First-principles data

[RPBE//rev-vdW-DF2] elementary step cyclo[C(CHCH2)CHCHCHCH]* → cyclo[C(CHCH)CHCHCHCH]* + H* on the Mo(110) surface: activation barrier relative to the adsorbed reactant = 0.76 eV
[r2SCAN+rVV10//rev-vdW-DF2] decomposition of surface-bound CCHCHCHC(C)CHC to surface-bound CCHC(C)CHCHCC and hydrogen adatom on Ru(0001) (remark: not checked against measurements): ΔE_rxn (species adsorbed separately) = 0.09 eV
[CCSD(T)//ωB97X-D3(BJ)] gaseous CMe, name: methylcarbon (remark: not checked against measurements): first vertical ionization energy = 8.69 eV, adiabatic ionization energy (AIE) = 8.45 eV, vertical electron affinity = 0.17 eV, vertical detachment energy (VDE) of the anion = 0.63 eV
[ωB97M-V/SMD//B3LYP-D4] aqueous cleavage of the Si-O bond of SiF3-OH by OH⁻, plus 3 explicit H2O, etchant conc. 1 M, proceeding associatively (remark: this method missed its lab check): free energy of activation ΔG_act (25 °C, max. rise from reactants or any prior minimum) = 68.0 kJ mol⁻¹, base-10 logarithm of the per-bond Eyring rate in s⁻¹ at 25 °C and an etchant concentration of 1 mol L⁻¹ = 0.9
[PBEsol ΔSCF on HSE06 geometries] HfO2 on Si(001), O atom (bonded to 4 Hf at 2.03 to 2.35 Å; 3.8 Å into the amorphous HfO2 from the interface) in a stack (remark: atoms' shifts narrowly missed their lab check; one small model of the interface): O 1s core-electron binding energy shift (ΔCEBE), with the a-HfO2 interior average set to zero = 0.05 eV, initial-state contribution to the O 1s core-level shift relative to the mean line inside the amorphous HfO2 = 0.15 eV, electronic relaxation contribution to the O 1s BE shift from the average over interior oxygen atoms of the amorphous HfO2 = -0.10 eV
[r2SCAN-D4//ωB97X-D3(BJ)] dissociative electron attachment to gas-phase CHF2CF2CH2F giving CHF2CFCH2F⁻ (a weakly bound complex of fragments) + F, parent molecule: 1,1,2,2,3-pentafluoropropane (remark: not checked against measurements): thermochemical threshold at 0 K = 2.41 eV
[ωB97X-D3(BJ)] the gas-phase silylation AlCl3 + SiH4 → Al(SiH3)Cl2 + HCl: activation entropy at 298 K and 1 bar relative to the separated reactants on the singlet surface = -122.1 J/(mol K), ΔZPVE from the separated reactants to the singlet TS = -4.3 kJ mol⁻¹
[transition-state theory on ωB97M-V//r2SCAN+rVV10] amorphous SiO2 with 4.1 OH per 100 Å² of surface, reaction [C6H4N3]* + Hf(NMe2)4 → NMe2* + [C6H4N3]Hf(NMe2)3 (Hf(NMe2)4 = tetrakis(dimethylamido)hafnium) at a full inhibitor layer of benzotriazole (bound by benzotriazole + OH* → C6H4N3* + H2O; 2.1 per nm²), A = 1.45 nm², P = 10 Pa (remark: not checked against measurements; an unconfirmed saddle; one patch of a glass that a learned potential made; the slab has a lower form; with estimated vibrations): log k (base 10, k in s⁻¹) for the surface reaction from the adsorbed state at 250 °C = 4.9
[r²SCAN] 4H-SiC, Mo_i (remark: this charge state isn't settled): distance between Mo and its nearest neighbor C in the +3 charge state = 1.99 Å, distance between Mo and its nearest neighbor C in the +2 charge state = 2.10 Å
[r2SCAN+rVV10//rev-vdW-DF2] adsorbed RuO3(OH) on the Ru/Si-terminated (110) surface of CsCl-type RuSi (remark: the same calculation in rev-vdW-DF2 missed its lab check): E_form (ref. Ru(s), H2O(g), H2(g)) = 1.02 eV
[r²SCAN] amorphous In-Zn-O with In:Zn = 1:3, Zn atom (bonded to 4 O at 1.95 to 2.14 Å), melt-quench model no. 1, without defects (remark: such values missed their lab check; a learned potential made the glass): ⁶⁷Zn NMR quadrupolar coupling parameter C_Q = 20.7 MHz, asymmetry parameter of the nuclear quadrupole interaction = 0.71
[r2SCAN + Boltzmann transport with a constant mean free path] AgTe3 (Im-3m, no. 229), DFT-r2SCAN optimised crystal structure (remark: this method missed its lab check; without dispersion, so weakly bound layers or chains may lie too far apart; the lattice has imaginary phonons at 295 K in one or more functionals): low-field ordinary Hall constant at 295 K (positive if hole-like) = -1.32 ×10⁻¹⁰ m³/C